DFT results

[PBE0-D3(BJ) on r2SCAN+rVV10 geometries] H-free amorphous silicon oxycarbide with 9 at.% C (Si42C10O64 model), reaction Si-C + HCl → Si-Cl + H-C of one molecule with one Si-C bond, for cleavage of one typical Si–C bond of length 1.89 Å, Si center bound to 2 O and 2 C, departing C bound to 4 Si, angles at C of 82°, 112° and 120° to the bond (remark: the glass is a bond-switching model): calculated supercell bandgap at the Γ point prior to insertion of the molecule = 6.84 eV, calculated zone-center band gap of the supercell with the intact molecule next to the reaction site = 6.84 eV, calculated band gap Eg at Γ for the transition structure = 5.93 eV, calculated supercell band gap at Γ in the product state = 6.47 eV
[r2SCAN+rVV10] H-containing amorphous SiBCN (8 at.% H, simulated as Si28B24N54C8H10), reaction B-N + HBr → B-Br + H-N of one molecule with one B-N bond, one bond selected for low product energy, r = 1.47 Å, CN(attacked B) = 3 N, CN(leaving N) = 3 B, angles to the bond at the leaving atom 96° and 118° (remark: the glass is a bond-switching model; this glass's gap and easiest reactions may be those of defects): calculated supercell bandgap at the Γ point prior to insertion of the molecule = 2.67 eV, calculated zone-center band gap of the supercell with the intact molecule next to the reaction site = 2.68 eV
[PBE0-D3(BJ) on r2SCAN+rVV10 geometries] a-InGaZnO4, reaction Ga-O + HCl → Ga-Cl + H-O of one molecule with one Ga-O bond, at a typical 1.87 Å Ga–O bond (attacked Ga with CN = 5 to O, leaving O bound to 1 Ga + 2 Zn + 1 In, angles 103°, 106° and 131° to the bond) (remark: a learned potential made the glass): calculated supercell bandgap at the Γ point prior to insertion of the molecule = 3.24 eV
[PBE0-D3(BJ) on r2SCAN+rVV10 geometries] a-Zn2SiO4, reaction Si-O + NH3 → Si-NH2 + H-O of one molecule with one Si-O bond, for one 1.63 Å Si–O bond chosen for a low-energy transition state, attacked Si bonded to 4 O, leaving O bonded to 1 Si and 2 Zn at 112° and 141° to that bond (remark: a learned potential made the glass; the attacked bond doesn't fully break): calculated band gap Eg at Γ for the transition structure = 4.03 eV, calculated supercell band gap at Γ in the product state = 4.92 eV
[PBE0-D3(BJ) on r2SCAN+rVV10 geometries] a-Na2Si2O5, reaction Si-O + HF → Si-F + H-O of one molecule with one Si-O bond, for one representative 1.61 Å Si–O bond, attacked Si coordinated by 4 O, leaving O by 2 Si, Si–O–Si angle 162° (remark: a learned potential made the glass; leaves out any barrier to the bond's final parting; a higher saddle may lie on the way): calculated band gap Eg at Γ for the transition structure = 6.17 eV
[PBE0-D3(BJ) on r2SCAN+rVV10 geometries] hydrogenated amorphous SiC with 42 atomic percent hydrogen (simulated as Si40C44H60), reaction Si-CH3 + H2S → Si-SH + CH4 of one molecule with one Si-CH3 bond, at one 1.89 Å Si–C bond chosen for a low-energy product, with the attacked Si bonded to 4 C and the leaving C bonded to 3 H and 1 Si at 104°, 109° and 122° to the bond (remark: the glass is a bond-switching model; the highest of 2 saddles): calculated band gap Eg at Γ for the transition structure = 3.91 eV
[PBE0-D3(BJ) on r2SCAN+rVV10 geometries] a-Y2Si2O7, reaction Si-O + HF → Si-F + H-O of one molecule with one Si-O bond, for one 1.57 Å Si–O bond chosen for a low-energy transition state, attacked Si bonded to 4 O, leaving O bonded to 1 Si and 2 Y at 125° and 140° to that bond (remark: a learned potential made the glass): calculated supercell bandgap at the Γ point prior to insertion of the molecule = 6.71 eV, calculated zone-center band gap of the supercell with the intact molecule next to the reaction site = 6.66 eV
[PBE0-D3(BJ) on r2SCAN+rVV10 geometries] hydrogenated amorphous SiCN with 21 atomic percent hydrogen (simulated as Si46N32C26H28), reaction Si-H + HBr → Si-Br + H2 of one molecule with one Si-H bond, for one representative 1.5 Å bond, attacked Si with Si–H 1.50 Å and Si–C 1.78, 1.82 and 1.97 Å, leaving H bonded to 1 Si (remark: the glass is a bond-switching model; this glass's gap and easiest reactions may be those of defects): calculated supercell bandgap at the Γ point prior to insertion of the molecule = 3.17 eV, calculated zone-center band gap of the supercell with the intact molecule next to the reaction site = 3.20 eV, calculated band gap Eg at Γ for the transition structure = 2.60 eV, calculated supercell band gap at Γ in the product state = 3.24 eV
[r2SCAN+rVV10] regular-density glassy SiO2 (structure created by bond switching), reaction Si-O + H2 → Si-H + H-O of one molecule with one Si-O bond, for one representative 1.62 Å Si–O bond, attacked Si coordinated by 4 O, leaving O by 2 Si, Si–O–Si angle 127° (remark: the glass is a bond-switching model): calculated supercell bandgap at the Γ point prior to insertion of the molecule = 6.28 eV, calculated zone-center band gap of the supercell with the intact molecule next to the reaction site = 6.34 eV, calculated band gap Eg at Γ for the transition structure = 5.29 eV, calculated supercell band gap at Γ in the product state = 5.99 eV
[PBE0-D3(BJ) on r2SCAN+rVV10 geometries] amorphous LaAlO3, reaction Al-O + CH3OH → Al-OCH3 + H-O of one molecule with one Al-O bond, at one 1.78 Å bond picked for a low transition state and for a low product, with the attacked Al bonded to 4 O, and the leaving O to 3 Al and 1 La at angles of 91°, 92° and 175° to the bond (remark: a learned potential made the glass; the attacked bond doesn't fully break): calculated band gap Eg at Γ for the transition structure = 6.12 eV, calculated supercell band gap at Γ in the product state = 6.17 eV
[PBE0-D3(BJ) on r2SCAN+rVV10 geometries] a-In2O3, reaction In-O + H2S → In-SH + H-O of one molecule with one In-O bond, for one representative 2.14 Å In–O bond, attacked In coordinated by 6 O, leaving O by 3 In, at 100° and 118° to the breaking bond (remark: a learned potential made the glass): calculated supercell bandgap at the Γ point prior to insertion of the molecule = 2.84 eV